Simulation summary

Formula & Space group & Case & Functional & Substitutional energy [eV] \\
\hline
TiCoSi & P-62m & Mg substituting for Co, 1 in 9 & PET-OMat-S (machine-learned potential) & 1.7 \\
A15-type V$_{3}$Ge & - & sodium substitutional on germanium, 1 in 8 & DFT-PBEsol & 6.0 \\